| Formula | System | Functional | Remark | Result |
|---|---|---|---|---|
| clean TiN(100) | reaction MoO2Br2 → MoO2Br* + Br* at a full inhibitor layer of butanethiol (bound by BuSH → C4H9S* + ½ H2; 5.6 per nm²), at a gas pressure of 10 Pa, in a 1.78 nm² simulation cell | transition-state theory on optB88-vdW//r²SCAN+rVV10 | not checked against measurements; from a constrained structure, not a true saddle; other bonds change too; the inhibitors move aside, over an unknown barrier; the reference layer relaxed to a lower form; the top is only an upper limit; the top may be a constrained point on the way into the layer; with estimated vibrations | log10 of the rate constant from the adsorbed state in s⁻¹ at 400 °C 1.6; log10(k_−1/s⁻¹) for the reverse step at 400 °C -1.7; log10 γ (γ = reaction probability per collision) at 400 °C -12.9 |
| amorphous HfO₂ with a surface F density of 6.7 nm⁻² | bis(ethylcyclopentadienyl)ruthenium adsorbed on a full inhibitor layer of aniline (bound by aniline → aniline*; 3.3 per nm²), less one molecule per cell,, at a gas pressure of 10 Pa, in a 1.19 nm² simulation cell | transition-state theory on ωB97M-V//r²SCAN+rVV10 | not checked against measurements; one patch of a glass that a learned potential made; the slab has a lower form; with estimated vibrations | log₁₀ of the equilibrium fractional surface coverage of the undissociated molecule at 250 °C, reactions excluded -3.3 |
| amorphous SiO₂ surface bearing 4.1 OH groups per nm² | reaction O-H* + Ru(tmm)(CO)3 → O-Ru(CO)3(tmm·H)* (Ru(tmm)(CO)3 = tricarbonyl(trimethylenemethane)ruthenium) at a full inhibitor layer of phenylphosphonic acid (bound by PhPO3H2 + OH* → PC6H6O3* + H2O; 3.4 per nm²), less one molecule per cell,, at a gas pressure of 10 Pa, in a 1.45 nm² simulation cell | transition-state theory on r²SCAN+rVV10 | not checked against measurements; one patch of a glass that a learned potential made; the product can fall back, so it assumes a further step that takes 1 s; the slab has a lower form; with estimated vibrations | log10 of the net rate per site in s⁻¹ at 150 °C, ignoring competing reactions -15.2; log10 of the net rate per site in s⁻¹ at 250 °C, ignoring competing reactions -15.0; log10 of the net rate per site in s⁻¹ at 350 °C, ignoring competing reactions -14.9 |
| bare (0001) face of ruthenium | reaction C2F3O2* + H2O → CF3COOH + OH* at a full inhibitor layer of CF3COOH (bound by CF3COOH → C2O2F3* + ½ H2; 6.3 per nm²), slab cell with a surface area of 1.57 nm² | rev-vdW-DF2//r²SCAN+rVV10 | r2SCAN+rVV10 missed its lab check on layers' densities and losses | activation energy from the adsorbed state 1.15 eV; apparent barrier (transition state vs. separated reactants) 0.09 eV; ΔE, separated reactants → adsorbed products -0.06 eV; ΔEr for non-interacting reactants going to non-interacting products -0.53 eV; desorption energy of the gaseous by-product -0.47 eV |
| bare W(110) | methoxo(methyl)bis(methylcyclopentadienyl)hafnium adsorbed on a full inhibitor layer of aniline (bound by aniline → C6H6N* + ½ H2; 2.7 per nm²), 1.48 nm² cell, gas at 10 Pa | transition-state theory on optB88-vdW//r²SCAN+rVV10 | not checked against measurements; with estimated vibrations | log₁₀ of the equilibrium fractional surface coverage of the undissociated molecule at 250 °C, reactions excluded -4.4 |
| bare (100) face of copper | reaction Ru(EtCp)2 → C14H17Ru* + H* (by C-H scission; Ru(EtCp)2 = bis(ethylcyclopentadienyl)ruthenium), slab cell with a surface area of 1.01 nm² | rev-vdW-DF2//r²SCAN+rVV10 | r2SCAN+rVV10 missed its lab check on barriers; crowded by its periodic images | activation energy from the adsorbed state 1.16 eV |